First-principles data

SrCu2O3 (space group Cmmm) was studied in r2SCAN+U with independent particles and r2SCAN+U's gap, where its high-frequency dielectric constant ε_∞ in the independent-particle approximation equals 6.00 and its α(589 nm) equals 29.02 per μm. Within r2SCAN with independent particles and G0W0's gap, Mg6NbO8 (space group Cmmm, orthorhombic) is found to have a high-frequency dielectric constant ε_∞ in the independent-particle approximation of 3.42, a maximum theoretical power conversion efficiency (PCE) of a solar absorber layer 500 nm thick of 3.8 % and an α(589 nm) of 0.00 per μm.